First-principles data

Compound & Symmetry & Method & Result \\
\hline
SrNi3As2 & C2/m & r²SCAN & plasma frequency 2.85 eV; rms Fermi velocity 2.57 ×10⁵ m/s; resistivity times mean free path 17.4 ×10⁻¹⁶ Ω m²; lowest plasma frequency 2.11 eV; highest plasma frequency 3.65 eV; resistivity times mean free path along best axis 12.2 ×10⁻¹⁶ Ω m² \\
Zr5CuSb3 & P63/mcm & r²SCAN & plasma frequency 2.86 eV; rms Fermi velocity 3.77 ×10⁵ m/s; resistivity times mean free path 24.0 ×10⁻¹⁶ Ω m²; lowest plasma frequency 2.12 eV; highest plasma frequency 3.94 eV; resistivity times mean free path along best axis 13.0 ×10⁻¹⁶ Ω m² \\
Ag3PdBr6Cl2 & C2/m & r²SCAN+rVV10 & plasma frequency 1.41 eV; rms Fermi velocity 1.80 ×10⁵ m/s; resistivity times mean free path 50.8 ×10⁻¹⁶ Ω m²; lowest plasma frequency 0.94 eV; highest plasma frequency 1.99 eV; resistivity times mean free path along best axis 28.4 ×10⁻¹⁶ Ω m² \\
YSc2Se3 & Immm & r²SCAN & plasma frequency 4.92 eV; rms Fermi velocity 6.05 ×10⁵ m/s; resistivity times mean free path 12.9 ×10⁻¹⁶ Ω m²; lowest plasma frequency 3.79 eV; highest plasma frequency 5.71 eV; resistivity times mean free path along best axis 9.84 ×10⁻¹⁶ Ω m² \\
Y3C5 & P4/mmm, #123 & r²SCAN & plasma frequency 2.65 eV; rms Fermi velocity 4.81 ×10⁵ m/s; resistivity times mean free path 37.4 ×10⁻¹⁶ Ω m²; lowest plasma frequency 1.61 eV; highest plasma frequency 3.04 eV; resistivity times mean free path along best axis 28.8 ×10⁻¹⁶ Ω m² \\
UPu2S6 & Immm, #71 & r²SCAN & plasma frequency 0.83 eV; rms Fermi velocity 1.32 ×10⁵ m/s; resistivity times mean free path 113 ×10⁻¹⁶ Ω m²; lowest plasma frequency 0.80 eV; highest plasma frequency 0.89 eV; resistivity times mean free path along best axis 98.7 ×10⁻¹⁶ Ω m² \\
SrAu10Zn2 & Fmmm, #69 & r²SCAN & plasma frequency 5.09 eV; rms Fermi velocity 8.20 ×10⁵ m/s; resistivity times mean free path 16.3 ×10⁻¹⁶ Ω m²; lowest plasma frequency 4.80 eV; highest plasma frequency 5.47 eV; resistivity times mean free path along best axis 13.8 ×10⁻¹⁶ Ω m² \\
PdPt2Cu9 & P4/mmm & r²SCAN & plasma frequency 6.47 eV; rms Fermi velocity 7.12 ×10⁵ m/s; resistivity times mean free path 9.33 ×10⁻¹⁶ Ω m²; lowest plasma frequency 6.41 eV; highest plasma frequency 6.50 eV; resistivity times mean free path along best axis 9.28 ×10⁻¹⁶ Ω m² \\
SrPd8Zn4 & I4/mmm, #139 & r²SCAN & plasma frequency 4.34 eV; rms Fermi velocity 5.78 ×10⁵ m/s; resistivity times mean free path 16.3 ×10⁻¹⁶ Ω m²; lowest plasma frequency 4.27 eV; highest plasma frequency 4.47 eV; resistivity times mean free path along best axis 14.7 ×10⁻¹⁶ Ω m² \\
MgZr2In2 & P4/mbm, #127 & r²SCAN & plasma frequency 2.03 eV; rms Fermi velocity 2.86 ×10⁵ m/s; resistivity times mean free path 36.5 ×10⁻¹⁶ Ω m²; lowest plasma frequency 1.99 eV; highest plasma frequency 2.10 eV; resistivity times mean free path along best axis 33.0 ×10⁻¹⁶ Ω m² \\
Ti4Pd & I4/mmm, #139 & r²SCAN & plasma frequency 2.91 eV; rms Fermi velocity 2.50 ×10⁵ m/s; resistivity times mean free path 15.6 ×10⁻¹⁶ Ω m²; lowest plasma frequency 2.62 eV; highest plasma frequency 3.04 eV; resistivity times mean free path along best axis 14.2 ×10⁻¹⁶ Ω m² \\
Ce2AcPt4 & Immm & r²SCAN & plasma frequency 2.58 eV; rms Fermi velocity 2.09 ×10⁵ m/s; resistivity times mean free path 20.1 ×10⁻¹⁶ Ω m²; lowest plasma frequency 2.49 eV; highest plasma frequency 2.69 eV; resistivity times mean free path along best axis 17.7 ×10⁻¹⁶ Ω m² \\
Pt2TeS6 & P-31m, #162 & r²SCAN+rVV10 & plasma frequency 0.65 eV; rms Fermi velocity 2.17 ×10⁵ m/s; resistivity times mean free path 263 ×10⁻¹⁶ Ω m² \\
Ta2NbPd8 & C2/m, #12 & r²SCAN & plasma frequency 2.58 eV; rms Fermi velocity 2.56 ×10⁵ m/s; resistivity times mean free path 21.8 ×10⁻¹⁶ Ω m²; lowest plasma frequency 1.96 eV; highest plasma frequency 3.18 eV; resistivity times mean free path along best axis 14.1 ×10⁻¹⁶ Ω m² \\
Sc4BBr6 & Pbam, #55 & r²SCAN+rVV10 & plasma frequency 1.43 eV; rms Fermi velocity 2.56 ×10⁵ m/s; resistivity times mean free path 63.1 ×10⁻¹⁶ Ω m²; lowest plasma frequency 0.52 eV; highest plasma frequency 2.36 eV; resistivity times mean free path along best axis 23.9 ×10⁻¹⁶ Ω m² \\
W2FeIr9 & P4/mmm, #123 & r²SCAN & plasma frequency 4.03 eV; rms Fermi velocity 5.27 ×10⁵ m/s; resistivity times mean free path 17.1 ×10⁻¹⁶ Ω m²; lowest plasma frequency 3.68 eV; highest plasma frequency 4.20 eV; resistivity times mean free path along best axis 15.6 ×10⁻¹⁶ Ω m² \\